DFT results

GeSi2 (space group #44) by DFT-PBEsol => cell parameter a 3.897 Å, cell parameter along the b axis 11.67 Å, c-axis lattice parameter 5.497 Å, calculated density 3.422 g/cm3, nearest-neighbor distance averaged over all atoms 2.367 Å, minimum first-shell distance around Si 2.351 Å